r²SCAN gives Y₃IrO₇ (space group P2₁/m, No. 11) a spin-orbit-corrected cohesive energy E_coh of 6.45 eV atom⁻¹.

r²SCAN predicts that HfZrO₄ (HZO) (space group I4₁md, No. 109) has a spin-orbit-corrected cohesive energy E_coh of 7.56 eV atom⁻¹.

r²SCAN gives ZnHfO3 (space group R-3c) a spin-orbit-corrected cohesive energy E_coh of 6.06 eV atom⁻¹.

r²SCAN predicts that Pt₂Sc₂O₇ (space group Fd3̄m, No. 227) has a spin-orbit-corrected cohesive energy E_coh of 5.64 eV atom⁻¹.

r²SCAN gives Ta₁₂WO₃₃ (space group C2, No. 5) a spin-orbit-corrected cohesive energy E_coh of 7.19 eV atom⁻¹.

r²SCAN predicts that LaIrO₃ (space group Pnma, No. 62) has a spin-orbit-corrected cohesive energy E_coh of 6.00 eV atom⁻¹.

r²SCAN gives Ca₂HfO₄ (space group Pbam, No. 55) a spin-orbit-corrected cohesive energy E_coh of 6.60 eV atom⁻¹.

r2SCAN+rVV10 predicts that 6R-tantalum(IV) sulfide has a spin-orbit-corrected cohesive energy E_coh of 5.87 eV atom⁻¹. Experimentally, TaS2 (phase not stated) has a cohesive energy of 5.87 eV per atom.

r²SCAN gives Zr₃WN₆ (space group Cmc2₁, No. 36) a spin-orbit-corrected cohesive energy E_coh of 6.72 eV atom⁻¹.

r²SCAN predicts that LiTaSiO5 (space group C2/c) has a spin-orbit-corrected cohesive energy E_coh of 6.47 eV atom⁻¹.

r²SCAN predicts that Hf₃ZrO₈ (space group P1̄, No. 2) has a spin-orbit-corrected cohesive energy E_coh of 7.65 eV atom⁻¹.

r²SCAN predicts that Hf2N2S (space group Immm) has a spin-orbit-corrected cohesive energy E_coh of 6.86 eV atom⁻¹.

r2SCAN+rVV10 gives TaOF₃ (tantalum oxytrifluoride) (space group Cmcm, No. 63) a spin-orbit-corrected cohesive energy E_coh of 6.12 eV atom⁻¹.

r²SCAN predicts that double perovskite Ca₃OsO₆ has a spin-orbit-corrected cohesive energy E_coh of 5.62 eV atom⁻¹.

r²SCAN predicts that orthorhombic perovskite sodium tantalum oxide (space group Pnma, No. 62) has a spin-orbit-corrected cohesive energy E_coh of 6.32 eV atom⁻¹.

r2SCAN+rVV10 gives TaClF₈ (space group Pcca, No. 54) a spin-orbit-corrected cohesive energy E_coh of 4.02 eV atom⁻¹.

r²SCAN predicts that Na₂W₄O₁₃ (sodium tetratungstate) (space group C2/m, No. 12) has a spin-orbit-corrected cohesive energy E_coh of 5.97 eV atom⁻¹.

r²SCAN predicts that Ca₂LaTaN₄ (space group Pmn2₁, No. 31) has a spin-orbit-corrected cohesive energy E_coh of 5.83 eV atom⁻¹.

r²SCAN predicts that Ta₃O₆N (space group Cm, No. 8) has a spin-orbit-corrected cohesive energy E_coh of 7.24 eV atom⁻¹.

r²SCAN predicts that RbLaW2O8 (space group C2/m) has a spin-orbit-corrected cohesive energy E_coh of 6.30 eV atom⁻¹.

r²SCAN gives K3IrH6 (space group Fm-3m) a spin-orbit-corrected cohesive energy E_coh of 2.76 eV atom⁻¹.

r²SCAN predicts that CaLa₂HfO₆ (space group P2₁/c, No. 14) has a spin-orbit-corrected cohesive energy E_coh of 6.97 eV atom⁻¹.

r²SCAN predicts that HfNb₃O₆ (space group R3̄, No. 148) has a spin-orbit-corrected cohesive energy E_coh of 7.11 eV atom⁻¹.

r²SCAN gives La₂WN₄ (space group Fddd, No. 70) a spin-orbit-corrected cohesive energy E_coh of 6.33 eV atom⁻¹.